DFT results

## sulvanite (Cu3VS4)
DFT (r2SCAN) results
largest linear electro-optic coefficient: 0.18 pm/V
maximum n³r: 3.15 pm/V
highest n³r normalized by the relative permittivity in the field direction: 0.44 pm/V
refractive index: 2.615

## Mg4P6N12Te in I-43m
DFT (r2SCAN) results
largest linear electro-optic coefficient: 0.94 pm/V
maximum n³r: 7.20 pm/V
highest n³r normalized by the relative permittivity in the field direction: 0.93 pm/V
refractive index: 1.97

## RbB3O5 in P212121
DFT (r2SCAN) results
largest linear electro-optic coefficient: 0.58 pm/V
maximum n³r: 2.04 pm/V
highest n³r normalized by the relative permittivity in the field direction: 0.40 pm/V

## BaPt2S3 in P41212
DFT (r2SCAN) results
largest linear electro-optic coefficient: 0.46 pm/V
maximum n³r: 10.3 pm/V
highest n³r normalized by the relative permittivity in the field direction: 0.60 pm/V

## calcium zinc oxysulfide in Cmc21
DFT (r2SCAN) results
largest linear electro-optic coefficient: 1.57 pm/V
maximum n³r: 13.0 pm/V
highest n³r normalized by the relative permittivity in the field direction: 1.47 pm/V

## ZnAl10O16 in R3m
DFT (r2SCAN) results
largest linear electro-optic coefficient: 0.24 pm/V
maximum n³r: 1.26 pm/V
highest n³r normalized by the relative permittivity in the field direction: 0.15 pm/V

## Zn2WMoN4 (zinc tungsten molybdenum nitride) in P-6m2
DFT (r2SCAN) results
largest linear electro-optic coefficient: 0.11 pm/V
maximum n³r: 6.10 pm/V
highest n³r normalized by the relative permittivity in the field direction: 0.17 pm/V

## LaYO2Te in I4mm
DFT (r2SCAN) results
largest linear electro-optic coefficient: 1.89 pm/V
maximum n³r: 24.4 pm/V
highest n³r normalized by the relative permittivity in the field direction: 1.61 pm/V

## LiInRh4O8 (lithium indium rhodium oxide) in F-43m
DFT (r2SCAN) results
largest linear electro-optic coefficient: 1.69 pm/V
maximum n³r: 33.1 pm/V
highest n³r normalized by the relative permittivity in the field direction: 3.03 pm/V
refractive index: 2.694

## Mg3Ti2O7 in Cmc21
DFT (r2SCAN) results
largest linear electro-optic coefficient: 28.9 pm/V
maximum n³r: 298 pm/V
highest n³r normalized by the relative permittivity in the field direction: 7.68 pm/V

## MgCdSi2P4 in I-4
DFT (r2SCAN) results
largest linear electro-optic coefficient: 3.38 pm/V
maximum n³r: 86.1 pm/V
highest n³r normalized by the relative permittivity in the field direction: 7.80 pm/V

## Na2CdGe2S6 in Cc
DFT (r2SCAN) results
largest linear electro-optic coefficient: 1.94 pm/V
maximum n³r: 17.0 pm/V
highest n³r normalized by the relative permittivity in the field direction: 2.25 pm/V

## silver tetrathiophosphate in Pmn21
DFT (r2SCAN) results
largest linear electro-optic coefficient: 3.89 pm/V
maximum n³r: 66.2 pm/V
highest n³r normalized by the relative permittivity in the field direction: 6.76 pm/V

## half-Heusler NbIrGe
DFT (r2SCAN) results
largest linear electro-optic coefficient: 1.98 pm/V
maximum n³r: 163 pm/V
highest n³r normalized by the relative permittivity in the field direction: 5.83 pm/V
refractive index: 4.351

## kesterite Ag2ZnGeS4
DFT (r2SCAN) results
largest linear electro-optic coefficient: 3.82 pm/V
maximum n³r: 63.0 pm/V
highest n³r normalized by the relative permittivity in the field direction: 6.84 pm/V

## MgZnTe2 (magnesium zinc telluride) in P3m1
r2SCAN and r2SCAN+rVV10 results
largest linear electro-optic coefficient: 2.63 pm/V
maximum n³r: 41.9 pm/V
highest n³r normalized by the relative permittivity in the field direction: 4.73 pm/V

## MgZn2Te3 (magnesium zinc telluride) in Cc
r2SCAN and r2SCAN+rVV10 results
largest linear electro-optic coefficient: 3.60 pm/V
maximum n³r: 63.1 pm/V
highest n³r normalized by the relative permittivity in the field direction: 6.82 pm/V

## CaAgInF6 (calcium silver indium fluoride) in P42nm
DFT (r2SCAN) results
largest linear electro-optic coefficient: 0.53 pm/V
maximum n³r: 1.81 pm/V
highest n³r normalized by the relative permittivity in the field direction: 0.31 pm/V

## HfTi2Ni4Sb4 (hafnium titanium nickel antimonide) in I-42m
DFT (r2SCAN) results
largest linear electro-optic coefficient: 0.23 pm/V
maximum n³r: 19.1 pm/V
highest n³r normalized by the relative permittivity in the field direction: 0.78 pm/V

## AgCu2NbSe4 (silver copper niobium selenide) in P-42m
r2SCAN and r2SCAN+rVV10 results
largest linear electro-optic coefficient: 0.62 pm/V
maximum n³r: 10.4 pm/V
highest n³r normalized by the relative permittivity in the field direction: 1.52 pm/V

## AgBiMo2O8 in I-4
DFT (r2SCAN) results
largest linear electro-optic coefficient: 9.36 pm/V
maximum n³r: 120 pm/V
highest n³r normalized by the relative permittivity in the field direction: 2.00 pm/V

## IrSF in P3m1
r2SCAN and r2SCAN+rVV10 results
largest linear electro-optic coefficient: 5.72 pm/V
maximum n³r: 171 pm/V
highest n³r normalized by the relative permittivity in the field direction: 17.6 pm/V

## BaZrSi3O9 in P-6c2
DFT (r2SCAN) results
largest linear electro-optic coefficient: 1.46 pm/V
maximum n³r: 6.99 pm/V
highest n³r normalized by the relative permittivity in the field direction: 0.79 pm/V

## Li2CuSb in F-43m
DFT (r2SCAN) results
largest linear electro-optic coefficient: 4.16 pm/V
maximum n³r: 233 pm/V
highest n³r normalized by the relative permittivity in the field direction: 10.5 pm/V
refractive index: 3.826

## MgCd2Se3 (magnesium cadmium selenide) in Imm2
r2SCAN and r2SCAN+rVV10 results
largest linear electro-optic coefficient: 3.48 pm/V
maximum n³r: 45.6 pm/V
highest n³r normalized by the relative permittivity in the field direction: 5.33 pm/V

## kiddcreekite (Cu6SnWS8)
DFT (r2SCAN) results
largest linear electro-optic coefficient: 1.24 pm/V
maximum n³r: 24.7 pm/V
highest n³r normalized by the relative permittivity in the field direction: 2.96 pm/V
refractive index: 2.709

## Sr2MgAs2 (strontium magnesium arsenide) in Cmc21
r2SCAN and r2SCAN+rVV10 results
largest linear electro-optic coefficient: 1.53 pm/V
maximum n³r: 29.9 pm/V
highest n³r normalized by the relative permittivity in the field direction: 2.18 pm/V

## AgBiW2O8 in I-4
DFT (r2SCAN) results
largest linear electro-optic coefficient: 4.82 pm/V
maximum n³r: 53.1 pm/V
highest n³r normalized by the relative permittivity in the field direction: 1.44 pm/V

## CuGaSnS4 (copper gallium tin sulfide) in I-4
DFT (r2SCAN) results
largest linear electro-optic coefficient: 4.12 pm/V
maximum n³r: 80.5 pm/V
highest n³r normalized by the relative permittivity in the field direction: 7.95 pm/V

## Mg3HgSe4 (magnesium mercury selenide) in P-43m
r2SCAN and r2SCAN+rVV10 results
largest linear electro-optic coefficient: 5.18 pm/V
maximum n³r: 63.9 pm/V
highest n³r normalized by the relative permittivity in the field direction: 6.93 pm/V
refractive index: 2.31

## LiY(BH4)4 in P-42m
r2SCAN and r2SCAN+rVV10 results
largest linear electro-optic coefficient: 2.06 pm/V
maximum n³r: 8.10 pm/V
highest n³r normalized by the relative permittivity in the field direction: 1.94 pm/V

## chalcopyrite silver aluminium sulfide
DFT (r2SCAN) results
largest linear electro-optic coefficient: 1.90 pm/V
maximum n³r: 23.0 pm/V
highest n³r normalized by the relative permittivity in the field direction: 3.02 pm/V